Calculated properties

HSE06 hybrid DFT run on strontium lithium hafnium selenide (Sr₂Li₂HfSe₅) [C2/m] finished: theoretical energy band gap = 1.51 eV
MS2 run on intermetallic CaZnAl [P4/nmm] finished: theoretical energy band gap = 0.00 eV
GW (G0W0 from r2SCAN) run on B₂NAs [P-4m2] finished: theoretical energy band gap = 0.88 eV
HSE12s run on GeTeI [P-1] finished: theoretical energy band gap = 0.62 eV
HSE06 hybrid DFT run on Li₂Al₂SeTe₃ [P3m1], constrained to the In₂Al₂SeTe₃ lattice finished: theoretical energy band gap = 0.21 eV
DFT-LDA run on intermetallic BaGaBi [P3m1] finished: theoretical energy band gap = 0.25 eV
rVV10 run on MgYCu4 [F-43m] finished: theoretical energy band gap = 0.00 eV
HSE06 hybrid DFT run on magnesium sulfide (MgS) [P6₃mc], external pressure of 10 GPa finished: theoretical energy band gap = 4.81 eV
HSE06 hybrid DFT run on magnesium selenate (MgSeO₄) [I-4] finished: theoretical energy band gap = 6.29 eV
PBE0 run on beryllium copper indium selenide (BeCuInSe₃) [Cm], constrained to the BeCuGaSe₃ lattice finished: theoretical energy band gap = 2.35 eV
HSE06 hybrid DFT run on TaMoVCrC2 [P4mm] finished: theoretical energy band gap = 0.00 eV
HSE06 hybrid DFT run on Mn₆Bi₃Se₂S [C2/m] (remark: not the ground state) finished: theoretical energy band gap = 0.00 eV
HSEsol+SOC run on francium cesium potassium bromide (Fr₂CsK₃Br₆) [C2/m] finished: theoretical energy band gap = 4.89 eV
HSE06 hybrid DFT run on cesium lead bromide (Cs₂PbBr₆) [Fm-3m] finished: theoretical energy band gap = 1.58 eV
r2SCAN meta-GGA run on LuHfNO₂ [I2₁2₁2₁] finished: theoretical energy band gap = 2.90 eV
DFT-LDA run on zirconium germanate (ZrGeO₄) [Cmmm], (010) biaxial strain, ε = +0.8% finished: theoretical energy band gap = 1.12 eV
HSE06 hybrid DFT run on tantalum vanadium molybdenum phosphide (TaV₂MoP₄) [Pmm2] finished: theoretical energy band gap = 0.00 eV
DD-RSH-CAM run on strontium yttrium scandium telluride (SrYScTe₄) [P2/m], (001) biaxial strain, ε = +2.4% finished: theoretical energy band gap = 1.67 eV
HISS run on Ga₃AlBP₅ [Imm2], constrained to the Ga₃AlBAs₅ lattice finished: theoretical energy band gap = 1.97 eV
GGA-PBEsol run on Mn2CdZnO4 [I-42m], on the lattice of Mg2CdZnO4 finished: theoretical energy band gap = 0.00 eV
DSH run on magnesium zinc cadmium telluride (MgZn₂Cd₂Te₅) [P1] finished: theoretical energy band gap = 2.49 eV
SCAN+rVV10 run on lithium hafnate (Li₂HfO₃) [Cmmm] finished: theoretical energy band gap = 4.57 eV
HSEsol run on Na5AuO2Te [P4/mmm] finished: theoretical energy band gap = 2.28 eV
HISS run on HfSSe [P3m1] finished: theoretical energy band gap = 1.01 eV